Benchmark for Zn4P6N12Te (I-43m)

Density: calculated: r²SCAN 4.32 g/cm³ | lab: 4.32 g/cm³ (calculated from X-ray cell)